Crystal  Symmetry  Case  Method  Remark  Result
Zn3GeO4  Cm  -  DFT-r2SCAN  doubtful: it includes the strain energy of another functional's geometry  ΔHf -1.42 eV atom⁻¹
Ir3In  Pm-3m  -  DFT-PBEsol  -  Voigt-Reuss-Hill Poisson ratio ν_VRH 0.345; aggregate compressional wave velocity VP 4.657 km s⁻¹; polycrystalline shear wave velocity 2.262 km s⁻¹; Debye characteristic temperature from elastic data 305.4 K
HfTiC2  C2/m  +2.4% biaxial strain in the (100) plane  DFT-PBEsol  -  average DOS within approximately ±0.2 eV of the Fermi level 0.152 states/eV per atom; strain energy 19.97 meV atom⁻¹; avg. in-plane stress (+ = tension) 11.71 GPa
Ta2WCN2  Pm  -  SevenNet-l3i5 (machine-learned potential)  -  mean atomic volume 11.6 Å³ per atom
W2Mo2Te5SSe2  Cm  +2.4% biaxial strain in the (100) plane  HSE03  -  computed bandgap energy 0.65 eV
Ta2NbC3  P-3m1  -  SevenNet-0 (machine-learned potential)  -  ΔHf -0.61 eV atom⁻¹
LiSbBr4  R-3m  -  PBE+D3(BJ)  -  mean atomic volume 26.4 Å³ per atom
SnCdSe2  -  sheet, uniaxial Δa/a0 = +3%, with a the shortest lattice vector  r2SCAN+D3(BJ)  -  conduction-band effective mass 0.33 m₀
Cs2Ba3Sr3  R3m  uniaxially strained by +2% along [0001]  DFT-PBE  -  average DOS within approximately ±0.2 eV of the Fermi level 1.659 states/eV per atom; strain energy 1.085 meV atom⁻¹; applied uniaxial stress (σ > 0 for tension) 0.308 GPa
Si2N2O  Cmc21  +2.4% uniaxial strain along [100]  GLLB-SC  -  harmonic average of the effective mass of holes over crystal directions 2.416 m₀
fluorite-type platinum dialuminide  Fm-3m  ε_biax = +2% in the (001) plane  PBEsol+SOC  -  average DOS within approximately ±0.2 eV of the Fermi level 0.399 states/eV per atom; ⟨vF⟩ 9.308 10⁵ m/s
Pb3Si  R3m  -  MACE-MPA-0 (machine-learned potential)  -  ΔHf 0.39 eV atom⁻¹
Au2PdIn3Sn6  Cm  -  DFT-PBEsol  -  theoretical density 8.664 g/cm³; mean nearest-neighbour (NN) spacing 2.801 Å; unit-cell parameter a 23.66 Å; unit cell dimension b 4.346 Å; unit-cell parameter c 5.805 Å; lattice angle β of the conventional cell 90.44 deg
GeSi2C2Sn  Cm  uniaxially strained by -3% along [001]  SCAN  -  average DOS within approximately ±0.2 eV of the Fermi level 0.052 states/eV per atom
Li2TaNbO6  C2  uniaxially strained by +1% along [010]  DFT-PBE  -  computed Eg (direct) 3.889 eV
In7PAs6  R3  -  PET-OMat-S (machine-learned potential)  -  lowest Γ-point phonon frequency excluding acoustic modes (imaginary reported as negative) 56.46 cm^-1